Calculated properties

EAM (force field) gives the (0 0 1) facet of Ta2Al (space group I4_1/amd, no. 141) (slab thickness = 12.9 Å) a γ_surf of 1.10 J m-2.

SOGGA predicts that a neutral native Ge interstitial (Ge_{i}) in CoNiGe4 (space group Fmmm, no. 69) (supercell of 24 atoms) has a DOS near E_F (about ±0.4 eV) of 0.435 states/eV per atom.

HSE06 predicts that a Zn dopant on a Cd site (Zn_{Cd}) (site 3 of 3) in MgCd6Te7 (space group Cm, no. 8) (sublattice concentration 1/12) has a theoretical largest energy gap near the Fermi level of 1.717 eV and a theoretical HOMO-LUMO gap of 1.717 eV.

PBEsol gives a (10-10) slab of Ca3PtAl3Sn2 (thickness: approx. 12 Å, indexing: ordered cell, substitution: Li for outermost Ca) a mean distance to the closest neighbouring atom of 2.772 Å, a geometric thickness (center to center of the outermost atoms) of 10.90 Å and a minimum distance d_min from a substitution site to any atom in the rest of the slab of 2.607 Å.

HSE06 predicts that the (11-20) facet of Ti4NiGaN2 (space group P-6m2, no. 187) (slab thickness = 7.4 Å) has a theoretical E_gap of 0.00 eV.

r2SCAN predicts that Zr2WTi2C5 (space group R-3m, no. 166) has a unit-cell parameter a of 3.170 Å and a c-axis lattice parameter of 38.89 Å.

HSE12s gives the (0 1 0) facet of La6SbBi5 (space group C2/m, no. 12) (slab thickness = 13.9 Å) a DOS near E_F (about ±0.2 eV) of 0.174 states/eV per atom.

HSE06 predicts that the (110) surface of AgInBi (space group F-43m) (12.0 Å film) (remark: doubtful: it includes the strain energy of another functional's geometry) has a γ_surf of 0.40 J m-2.

When Ga0.5In0.5As (alloy, F-43m) is measured, the band gap is 0.81 eV. HSE12s+SOC gives InGaAs2 (space group Cmmm, no. 65) a theoretical E_gap of 0.70 eV.

r2SCAN+D3(BJ) gives Ca2Bi2TeSe3Br2 (space group Cm, no. 8) a theoretical E_gap of 1.84 eV.

PBEsol gives MgHgZn2Se2S2 (space group Cm) a hole eff. mass (directional harmonic avg.) of 0.383 m_0, a Hill-averaged shear modulus G_H of 20.90 GPa, an isotropic Young's modulus in the Voigt–Reuss–Hill (VRH) scheme of 56.17 GPa, a highest Γ-point phonon frequency of the simulation cell of 351.2 cm-1, a mixing energy relative to MgHgZn2Se4 and MgHgZn2S4 in the Cm structure of -0.958 meV/atom and a ν_H of 0.344.

vdW-DF-cx predicts that the (101) surface of BaFe2Se4 (space group I4/m) (8.6 Å film) (remark: not the ground state; doubtful: it includes the strain energy of another functional's geometry) has a γ_surf of 0.93 J m-2.

r2SCAN predicts that a Ni dopant on an Al site (Ni_{Al}) in ScAl2Si (space group P4/mmm, no. 123) (sublattice concentration 1/16) (remark: doubtful: the cell may not be fully relaxed) has a unit-cell parameter a of 3.944 Å, a c-axis lattice parameter of 4.157 Å, an avg. dopant–NN distance (12 neighbors) of 2.755 Å and a volumetric strain based on volume per atom of -2.037 %.

PBEsol gives the (1 1 0) facet of VPt3Zn2 (space group P4/mmm, no. 123) (slab thickness = 7.8 Å) an electron work function of 4.92 eV.

vdW-DF-cx gives TiMnS4 (space group C2/m, no. 12) a DOS near E_F (about ±0.4 eV) of 0.330 states/eV per atom, a spin polarization near the Fermi level of -17.91 % and a highest spin magnetic moment among all atomic sites of 2.675 μB.

optB86b-vdW predicts that neutral Mo on the Al site (Mo_{Al}) (site 5 of 5) in Mo2NiAl9 (space group P1, no. 1) (supercell of 36 atoms) has a DOS near E_F (about ±0.4 eV) of 0.488 states/eV per atom.